Simulation summary

crystal  system  method  remark  ΔE_des [eV]
otherwise uncovered (110) surface of InP  reaction CH3* → CH3(g) (desorption of a radical) at a surface In atom, a neighbouring P bears nothing, 1.47 nm² cell  HSE06-D3(BJ)//r2SCAN+rVV10  not checked against measurements  1.09
H-terminated GaN(0001) apart from the reaction site  reaction C2H5* → C2H5(g) (desorption of a radical) at a surface Ga atom, H on three top atoms in four, a neighbouring Ga bears H, 1.05 nm² cell  r2SCAN+rVV10  not checked against measurements  3.18
otherwise H-covered AlN(0001)-2×2 with N adatoms  reaction C2H5* → C2H5(g) (desorption of a radical) at a surface N adatom, a neighbouring Al bears H, 1.00 nm² cell  HSE06-D3(BJ)//r2SCAN+rVV10  not checked against measurements  4.20
otherwise clean GaAs(001)-c(4×4)α  reaction CH3* → CH3(g) (desorption of a radical) at a surface Ga atom, a neighbouring As bears nothing, the dimer is the middle one of its block, 1.28 nm² cell  rev-vdW-DF2//r2SCAN+rVV10  not checked against measurements  1.96
otherwise H-saturated 4H-SiC(0001)  reaction NH2* → NH2(g) (desorption of a radical) at a surface Si atom, a neighbouring Si bears H, 0.98 nm² cell  ωB97M-V//r2SCAN+rVV10  not checked against measurements  4.99